Formula	System	Functional	Remark	Result
(2×1) Ge(100) with Cl on every dimer atom, one each	etch step Cl2(g) → Cl (held as an anion, near the surface but with no covalent bond to it) + Cl (on the site's own Ge and its neighbour Ge), with the surface's Ge-Ge parted (the first reaction of Cl2 near the Ge-Ge back bond of (*Ge)2(*GeCl)GeCl), in-plane supercell area: 1.28 nm2	r²SCAN+rVV10	not checked against measurements	E_ads before reaction (negative = bound) -0.19 eV; reaction energy with the separated reactants as the zero of energy -0.20 eV
NH2/NH-terminated β-Si3N4(0001) (6.0 and 6.0 nm⁻², respectively)	etch step (*N)2(*NH)SiF + H2O(g) → (*N)(*NH)SiF(OH) + *NH (H2O breaking the Si-N back bond (to *N)), in-plane supercell area: 1.50 nm2	HSE06-D3(BJ)//r²SCAN+rVV10	not checked against measurements	E_ads before reaction (negative = bound) -0.41 eV; reaction energy with the separated reactants as the zero of energy 0.45 eV; energy of reaction at the most stable site found, referenced to the separated reactants -0.04 eV
amorphous SiO2 with 4.1 OH per nm²	etch step (*O)2SiF2 + HF(g) → (*O)SiF3 + *OH (HF breaking the Si-O back bond, with a neighbouring group of the surface as the proton's relay), at a site where one Si atom starts bonded to F at 1.58, F at 1.58, O at 1.59, O at 1.61 Å, 1.45 nm² cell	HSE06-D3(BJ)//r²SCAN+rVV10	not checked against measurements; one patch of a glass that a learned potential made; one site of one small amorphous model; the surface is metastable, as it has a lower form	E_ads before reaction (negative = bound) -0.58 eV
Cl/Si(001)-(2×1) with ε∥ = −1.5%	reaction SiCl2(g) + Cl* → SiCl3* (insertion in a surface bond) at a surface Si atom, 2.29 nm² simulation cell	HSE06-D3(BJ)//r²SCAN+rVV10	not checked against measurements	E_ads before reaction (negative = bound) -0.38 eV; reaction energy with the separated reactants as the zero of energy, to the product -1.64 eV
H:Si0.5Ge0.5(100)-2×1 (two H per dimer, one on each atom)	reaction Si-H* + GaMe3 → Si-GaMe2* + CH4 (ligand exchange on a hydrogen-ended surface), 1.22 nm² simulation cell	rev-vdW-DF2//r²SCAN+rVV10	not checked against measurements; one random arrangement of the alloy	E_ads before reaction (negative = bound) -0.43 eV; reaction energy ΔE, separated reactants → separated products -0.95 eV; reaction energy from separated reactants to adsorbed products, before desorption -1.09 eV; desorption energy of the gaseous product 0.14 eV
fluorinated monoclinic HfO2(001), with 7.6 bridging F per nm²	etch step HBr(g) → Br (on 1 Hf) + H (on 1 O) (HBr splitting its H-Br bond, starting over Hf and O), in-plane supercell area: 1.06 nm2	RPBE//r²SCAN+rVV10	not checked against measurements; the surface is metastable, as it has a lower form	E_ads before reaction (negative = bound) 0.03 eV; reaction energy with the separated reactants as the zero of energy -0.57 eV
bare Si(001)-2×1 surface	reaction Si2H6(g) → Si2H5* + H* (dissociative adsorption; Si2H5 goes to the C atom and H to the Si atom) at the two atoms of one dimer (bare Si and bare C), 2.36 nm² simulation cell	RPBE//r²SCAN+rVV10	not checked against measurements	E_ads before reaction (negative = bound) 0.21 eV; reaction energy with the separated reactants as the zero of energy, to the product -1.41 eV
α-AlF3(01-12), five-coordinated site	ligand transfer F* + BCl3 → Cl* + BFCl2, which hands Cl to a top Al atom (originally bonded to 5 F), in-plane supercell area: 1.92 nm2	ωB97M-V//r²SCAN+rVV10	not checked against measurements	E_ads before reaction (negative = bound) -1.07 eV; reaction energy from the separated reactants to the adsorbed products, before desorption -0.64 eV
clean GaAs(001)-c(4×4)β surface	reaction Zn(CH3)2(g) → ZnCH3* + CH3* (dissociative adsorption) at the two atoms of one dimer (bare As and bare As), the block's central dimer, A_cell = 1.28 nm²	RPBE//r²SCAN+rVV10	not checked against measurements	E_ads before reaction (negative = bound) 0.33 eV